Crystal; Method; Zr–F bond distance (reacting bond, first reactant) [Å]; Mayer bond order in reactant 1 of the Zr–F bond involved in the reaction; Hirshfeld partial charge on the Zr atom of the first reactant [e]; Internuclear distance of the reacting Al–C bond in the second reactant [Å]; Mayer bond index for the Al-C bond that reacts in the second reactant; net atomic charge of Al in the second reactant from Hirshfeld analysis [e]
the gas-phase ligand exchange Zr(CH3)F3 + Al(CH3)3 → Zr(CH3)2F2 + Al(CH3)2F; ωB97X-D3(BJ); 1.90; 0.91; 0.96; 1.96; 1.05; 0.59